Simulation summary

Compound; Space group; System; Method; Remark; Result
gaseous ClF3; -; name: chlorine trifluoride; binary-encounter-Bethe (BEB) theory on Hartree-Fock orbitals with an ωB97M-V threshold; this method missed its lab check; peak total electron-impact ionization cross section 5.62 Å²
gallium at the coincidence-lattice interface of copper (111) with the (0001) face of β-phase Si3N4; -; most stable interstitial site, one solute atom per 0.50 nm², matched at 9:1 surface cells, rotated by 0°, Si3N4 strained by -0.3% and -0.3%; r2SCAN; "not checked against measurements; an idealized interface, with no sites tried inside the Si3N4"; segregation energy from a substitutional site in bulk Cu (negative if bound) 1.04 eV
a free-standing (100) film of 6 cation layers cut from polar orthorhombic (Pca21) Hf0.5Zr0.5O2; -; polar axis c, Hf and Zr in alternate planes, 1×2 cell, bare, doped with 1 La for Hf and 1 F for O per 51 Å² cell, dopants in the second cation layer at the face with the lower vacuum level before doping; PBEsol on r²SCAN+rVV10 geometries; the same calculation in r2SCAN+rVV10 missed its lab check; segregation energy from the film's middle (negative if favorable) -0.589 eV per La
the aqueous cleavage of the Si-Cl bond of Si(SiH3)3-Cl (a cluster model of silicon after a halogen's etch) by acid hydrolysis with H3O⁺; -; 1 further explicit water, etchant at 1 mol/L, direct path with no adduct; r²SCAN-D4/SMD//B3LYP-D4; "this method missed its lab check; with so few waters the separated reactants lie too high, so the etchant seems too reactive"; Gibbs energy of the reactant complex relative to the separated reactants (25 °C) 35.8 kJ/mol
SrZrO3/BaZrO3 superlattice (perovskite structure, (111) orientation); -; 3 and 1 cation planes in turn, stress-free, space group P21; PBEsol; not checked against measurements; "lowest zone-center optical phonon (40-atom cell, no LO-TO splitting) 75 cm-1; highest zone-center optical phonon (40-atom cell, no LO-TO splitting) 779 cm-1"
amorphous In-Ga-O with In:Ga = 3:1; -; "In atom (bonded to 5 O; 3.85 Å from the defect) at interstitial H (charge -1; as H on metal; nearest metals In at 1.9 Å, In at 2.0 Å, Ga at 2.7 Å, In at 3.2 Å and In at 3.2 Å)"; r2SCAN; "such values missed their lab check, which had only other elements; a learned potential made the glass; usually not the lowest form at this charge; includes a lasting rearrangement of the glass; the sign means little, as η is near 1"; "quadrupole coupling C_Q of ¹¹⁵In -167 MHz; field-gradient asymmetry η 0.96"
reaction SiH3CH3* → SiH2CH3* + H* on Si-terminated CoSi2(111) precovered with 0.7 iPr-dad per nm²; -; 1.49 nm² cell, iPr-dad: 1,4-diisopropyl-1,4-diazabutadiene; harmonic transition-state theory on RPBE//rev-vdW-DF2; "any barrier to entering the layer is left out; DFT didn't follow the whole path; an earlier saddle may be higher"; log10 of the reaction probability per collision from the gas (300 °C, if the layer doesn't block it) -7.5
hydroxylated monoclinic HfO2(-111), with 2.3 terminal OH and 2.3 bridging OH per nm²; -; "C atom (in C3H7AlO; bonded to 3 H and C; one of 2 alike) of the adsorbed product of the step O-H* + O-AlMe(OiPr)* → (O)2Al(OiPr)* + CH4 (earlier: AlMe2(OiPr) monomer binds at O-H and loses Me as CH4), coverage 0.76 per nm²"; HSE06 ΔSCF on r²SCAN+rVV10 geometries; "not checked against measurements; the product may have lower forms"; core-level C 1s binding-energy shift (relative to C bonded to 3 H and C in gaseous AlMe2(OiPr)) -0.49 eV
H-covered Ge(111) with one adatom bound to each topmost Ge; -; etch step (*Ge)3GeH + I(g) → (*Ge)3Ge• + HI(g) (I• taking H), 1.25 nm² cell; HSE06-D3(BJ)//r²SCAN+rVV10 with a ωB97M-V cluster correction; "r2SCAN+rVV10 missed its lab check on barriers; a barrierless path may exist; a lower path may exist; its electronic state is in doubt; no saddle was found; semilocal DFT tends to lower or remove radicals' barriers"; activation barrier (from the adsorbed state) 0.28 eV
W–Cl bond scission in WCl* to give W* and Cl* on Si-terminated tetragonal WSi2(112) in the presence of 14.5 preadsorbed O per nm²; -; 1.24 nm² cell; harmonic transition-state theory on rev-vdW-DF2; "this method missed its lab check on clean surfaces' barriers; the surface itself rearranges; the layer rearranges into a higher form than its reference, and a lower one may exist; the layer has a lower arrangement that the search missed; the barrier may be too high, as the path starts above the reactants' lowest state; may include a further rebuilding of the surface; no saddle, and the path may rise further"; "log10 of the forward rate constant in s⁻¹ (200 °C) 0.2; log10 of the forward rate constant in s⁻¹ (300 °C) 2.3; log10 of the forward rate constant in s⁻¹ (400 °C) 3.8"
bulk crystalline MgF2; P42/mnm; etch reaction MgF2(s) + 2 N2H4(g) → MgF2(N2H4)2(g); r²SCAN+rVV10; -; overall reaction energy per atom removed 1.66 eV
amorphous Al2O3 with 7.2 OH groups/nm²; -; "surface Al atom (bonded to 5 O, and to O of the adsorbate; 1.9 Å below the adsorbate-free surface's top heavy atom) beside intact adsorbed Si(OEt)4, coverage 0.45 per nm²"; r²SCAN ΔSCF on r²SCAN+rVV10 geometries; "its lab check passed, but had no case like this; one small patch, and a learned potential made the glass; the surface is metastable, as it has a lower form"; "core-level Al 2p3/2 binding-energy shift (relative to the substrate's own line) 0.76 eV; initial-state part of the Al 2p3/2 shift (relative to the substrate's own line) 0.66 eV; final-state (screening) part of the Al 2p3/2 shift (relative to the substrate's own line) 0.10 eV"
reaction AlH3(N(CH3)3)* → AlH3* + N(CH3)3* on Al/Rh-terminated RhAl(110) precovered with 15.8 Rh per nm²; -; 1.01 nm² cell; harmonic transition-state theory on RPBE//rev-vdW-DF2; "only an estimate, as no saddle converged; may be too fast, as any rise to the separated fragments isn't counted"; log10 of the reaction probability per collision from the gas (300 °C) 0.0
Ga diffusion along the symmetric tilt grain boundary of hcp Ru with boundary plane (10-11) and tilt axis [1-210]; -; -; r2SCAN; this method missed its lab check; "energy of the substitutional Ga above the most stable state of Ga there 0.00 eV; energy of the pair of substitutional Ga and a vacancy on Ru sites above the most stable state of Ga there 1.86 eV"
O vacancy with extra NH, near the a-SiO2/a-InGaZnO4 interface; -; 0.7 Å into the amorphous InGaZnO4 from interface 2; HISS; "one site in one model; not checked against measurements"; binding energy (positive if bound) relative to a free NH radical (charge 0 before and after) 6.08 eV
ZnInGaO4; R3m; La on Zn's site, ordered model, charge +1, no free-carrier scattering, 1e20 defects/cm³; PBEsol (partly with r²SCAN force constants) + T-matrix and Boltzmann transport; "the same calculation in r2SCAN missed its lab check on dopants that give free carriers; the defect's scattering is probably a little low; the real, disordered material conducts heat much less well"; "mean phonon-defect scattering rate from the force-constant change alone (0.5 THz) 0.31 ns⁻¹; mean phonon-defect scattering rate from the force-constant change alone (1 THz) 6.9 ns⁻¹; mean phonon-defect scattering rate from the force-constant change alone (1.5 THz) 72 ns⁻¹; mean phonon-defect scattering rate from the force-constant change alone (2 THz) 140 ns⁻¹"